## a bilayer of GaSe-type GaInS2 (S-Ga-In-S from the bottom) on PtSe2 in AbC AccA stacking, sites lettered from the bottom, anions in capitals, strained to a common lattice
r²SCAN+rVV10 results
remark: not checked against measurements
valence band maximum with respect to the top-side vacuum level, at 0.24 of the Γ→K distance: -6.165 eV
fraction of the VBM probability density in layer 1 from the bottom: 74 %
fraction of the VBM probability density in layer 2 from the bottom: 26 %
conduction band minimum (CBM) relative to the top-side vacuum level, at 0.48 of the way from Γ to M: -4.654 eV
CBM weight on layer 1 from the bottom: 95 %
CBM weight on layer 2 from the bottom: 5 %

## elementary step Si3H8* → SiH3SiHSiH3* + H* on RuSi(110) (CsCl structure, Ru/Si termination) precovered with 12.3 O nm⁻², 0.97 nm² cell
optB88-vdW//rev-vdW-DF2 results
remark: not checked against measurements; the surface itself rearranges; the layer rearranges into a lower form than its reference; an adsorbed state may be short-lived; it may split as it lands; the layer has a lower arrangement that the search missed; the search may have missed a lower arrangement of the layer; may include a further rebuilding of the surface
energy change of the surface reaction, each species adsorbed on its own: -0.23 eV

## O vacancy near the interface of SiO2 on Si3N4 (model 2), 5.4 Å into the amorphous SiO2 from interface 1, at a site bonded to 2 Si
HSE06 results
remark: one site in one model; the carrier is trapped on other atoms nearby; its rebonding leaves an atom further out short of a bond; this method missed its lab check
isotropic Si-29 hyperfine coupling constant of the atom with the largest spin density, charge state +1: -1255.2 MHz

## the gas-phase reaction Hf(MeCp)2(CH3)2 + SiH(NH2)3 → HfH(MeCp)2(CH3) + Si(CH3)(NH2)3, second reactant: a molecular model of a hydride on nitride; surface modeled: silicon nitride
PBE0-D3(BJ)//ωB97X-D3(BJ) results
remark: not checked against measurements
enthalpic barrier at 298 K from infinitely separated reactants along the singlet reaction path: 61.0 kJ mol⁻¹